Computed values

Within DFT-r2SCAN, Zn2LaBiO6 [R-3, No. 148] ([11-20], [1-100] shear strain component = +5.4%) (remark: doubtful) is found to have a hole eff. mass (directional harmonic avg.) of 1.552 m_e.
Sr3Hf2S7 [I4/mmm, No. 139] was studied in SCAN+rVV10, where its calculated direct band gap equals 1.299 eV.
Within r²SCAN+D3(BJ), C3H6N8 [P-1, No. 2] (at a pressure of 3 GPa) is found to have a hole eff. mass (directional harmonic avg.) of 3.125 m_e.
Within PBEsol+DMFT, Fe12Si5 [R32, No. 155] is found to have a maximum long-time d-shell magnetic moment in the paramagnetic phase of 1.880 μ_B and a largest instantaneous d-shell moment m_inst of 2.380 μ_B.